With r2SCAN+rVV10, we obtain for the band of the bend of OH bonded to two Al (mixed with the rock of CH3 bonded to Si; the 3rd highest in wavenumber of 3 such; 5 modes per cell) at the reacting site before the step O-SiMe3* + Al2Me6 → O-Al2Me5* + SiMe4 (earlier: SiMe3(NMe2) binds at O-H and loses NMe2 as HNMe2) on hydroxylated (0001) surface of α-Al2O3 at a bridging OH coverage of 15.3 nm⁻² (1.4 nm² cell) (remark: such values missed their lab check in r2SCAN+rVV10) a harmonic wavenumber of the band's lowest mode of 807 cm-1, a harmonic wavenumber of the band's highest mode of 860 cm-1, a harmonic wavenumber (as seen by a field normal to the surface) of 853 cm-1 and a harmonic wavenumber (as seen by a field parallel to the surface) of 826 cm-1.
Calculations on the band of the bend of CH bonded to two C and Hf (the 6th highest in wavenumber of 6 such; 3 modes per cell) at the reacting site before the step O-Hf(C5H5)(NMe2)(OH)* + H2O → O-Hf(C5H5)(OH)2* + HNMe2 (earlier: HfCp(NMe2)3 binds at O-H and loses NMe2 as HNMe2, then H2O replaces the grafted group's NMe2 with OH, releasing HNMe2) on α-cristobalite SiO2(101) with a single-silanol density of 4.9 nm⁻² (1.6 nm² cell) with r2SCAN+rVV10 (remark: such values missed their lab check in r2SCAN+rVV10) yield a harmonic wavenumber of the band's lowest mode of 811 cm-1, a harmonic wavenumber of the band's highest mode of 832 cm-1, a harmonic wavenumber (as seen by a field normal to the surface) of 815 cm-1 and a harmonic wavenumber (as seen by a field parallel to the surface) of 820 cm-1.
Calculations on the band of the antisymmetric deformation of CH3 bonded to Ga (2 modes per cell) at the reacting site after the step GaMe3 → GaMe2* + Me* on pristine Mo(110) (1.1 nm² cell) with r2SCAN+rVV10 (remark: such values missed their lab check in r2SCAN+rVV10; the product may have lower forms) yield a harmonic wavenumber of the band's lowest mode of 1427 cm-1 and a harmonic wavenumber of the band's highest mode of 1441 cm-1.
With r2SCAN+rVV10, we obtain for the band of the bend of CH bonded to two C and Ru (the 6th highest in wavenumber of 7 such; 4 modes per cell) at the reacting site after the step RuCp2 → Ru(C5H5)* + C5H5* on Ru(0001) with a (2×2) O adlayer at quarter-monolayer coverage in hcp hollows (1.0 nm² cell) (remark: such values missed their lab check in r2SCAN+rVV10; the product may have lower forms) a harmonic wavenumber of the band's lowest mode of 887 cm-1 and a harmonic wavenumber of the band's highest mode of 903 cm-1.